Computed values

Q: What does rev-vdW-DF2 give for a sheet of InMnPCl (No. 160) (layer number N = 1)?
A: The total magnetic moment per atom is 0.69 μB/atom.

Q: What does DFT-PBE give for L10 NiPt(110) (thickness t = 11.5 Å)?
A: The total magnetic moment per atom is 0.58 μB/atom.

Q: What does DFT (LDA) give for wolframite NiWO4(001) (thickness t = 9.7 Å)?
A: The total magnetic moment per atom is 0.33 μB/atom.

Q: What does DFT-PBEsol give for the (100) surface of WMnCo2P2 (Pmn21) (5.3 Å film)?
A: The total magnetic moment per atom is 0.50 μB/atom.